Simulation summary

With DFT (r2SCAN), we obtain for a neutral Ru-on-Al antisite in MgNbRuAl in F-43m (32-atom cell) a net spin moment of the cell of 4.973 μB and a largest spin moment on one atom of 2.016 μB. With PET-MAD-S 1.6 (machine-learned potential), we obtain for the point defect Vac(In)× (site 1 of 2) in Au2In2BiSb in P-4m2 (supercell size: 24 atoms, reference: pure elements) a formation energy of 0.82 eV. With r2SCAN+D3(BJ), we obtain for a sheet of Zr3TiTe8 in R-3m (2 layers) a work function of 5.03 eV. Calculations on SrPt3Ga4 in P4/mmm with DFT-PBEsol yield a formation energy of -0.72 eV per atom.